First-principles data

With PET-OMat-S (machine-learned potential), we obtain for ZrHfInC (P-6m2, #187) a G_VRH of 78.64 GPa, a Young's modulus E in the Hill approximation of 192.6 GPa, an elastic constant C11 of 239.6 GPa, an elastic constant C12 of 64.92 GPa, an elastic constant C13 of 53.59 GPa and an elastic constant C33 of 226.6 GPa.
Calculations on zinc blende Si0.5Ge0.5 (F-43m, #216) with GFN1-xTB (tight binding) yield a G_VRH of 39.40 GPa, a Young's modulus E in the Hill approximation of 100.9 GPa, a total energy with respect to the Pmma structure of 18.29 meV per atom, a Poisson's ratio ν_H in the Hill approximation of 0.280 and an estimated Vickers hardness (empirical correlation) of 5.949 GPa.